DFT results

crystal  space group  case  functional  remark  result
YSc₆GaN₈  Pmm2, no. 25  neutral scandium-site vacancy (site 5 of 6), 32 atoms per supercell  HISS  doubtful: the moment doesn't fit the electron count, so bands are partly filled on this k-mesh  theoretical widest gap near the Fermi level 0.319 eV; theoretical gap between filled and empty levels 0.000 eV; net spin moment of the cell 2.25 μB; largest spin moment on one atom 0.695 μB
SrCuPtGe₂  I-4m2, no. 119  -  r2SCAN+SOC  -  energy of formation -0.6 eV/atom
IrB  Pnma, no. 62  (010) face, 5.7 Å thin film  PBEsol  -  theoretical band gap 0.0 eV
CaPtSiGe₂  I4mm, no. 107  -  LDA  -  density of states within about 0.4 eV of the Fermi level 0.326 states/eV per atom
Ti₄Pt₄Ge₃Si  R3m, no. 160  neutral germanium-site vacancy (site 3 of 3), 36 atoms per supercell  r2SCAN  -  mean outward shift of the defect site's first shell of neighbours 0.012 Å; largest shift of a host atom 0.046 Å
ZrIn₂  I4₁/amd, no. 141  (001) face, 13.6 Å thin film  MVS  -  density of states within about 0.2 eV of the Fermi level 0.359 states/eV per atom
MgC₂  P4₂/mnm, no. 136  (110) face, 11.1 Å thin film  HSE06  -  mean distance to the nearest neighbour 1.550 Å; distance between the film's outermost nuclei 9.599 Å; shortest distance between two atoms 1.242 Å
ZnIn₂SSe₃  P1, no. 1  neutral sulfur-site vacancy, 35 atoms per supercell  HSE06  -  theoretical widest gap near the Fermi level 2.230 eV; theoretical gap between filled and empty levels 2.230 eV
VMnFeCo  F-43m, no. 216  -  r2SCAN  doubtful  volume 12 Å³/atom
CsLiCdO₂  P-1, no. 2  (010) face, 11.2 Å thin film  HSE06  -  mean distance to the nearest neighbour 2.229 Å; distance between the film's outermost nuclei 9.872 Å; shortest distance between two atoms 1.920 Å
Ag₂Cu₃Al₂  R3m, no. 160  neutral copper-site vacancy (next to 6 Al and 6 Cu), 28 atoms per supercell  r2SCAN+D3(BJ)-ATM  -  density of states within about 0.4 eV of the Fermi level 0.295 states/eV per atom
A15 Mo3Ge  Pm-3n  Nb substituting for Mo, 1 in 24  PBEsol  -  density of states within about 0.4 eV of the Fermi level 0.495 states/eV per atom
Na₅InO₄  Pmmn, no. 59  (010) face, 3.8 Å thin film  PBEsol  -  ionization energy 3.5 eV
V₃Cu₂  I4/mmm, no. 139  (001) face, 20.6 Å thin film  HSE06  -  density of states within about 0.2 eV of the Fermi level 0.596 states/eV per atom
Cu2GeSe3  Cmc21  (110) surface, 11.7 Å film  PBEsol  -  electron affinity 4.7 eV
ScNiP  Pnma  (001) surface, 7.0 Å film  MACE-MPA-0 (machine-learned potential)  -  surface energy 1.8 J/m2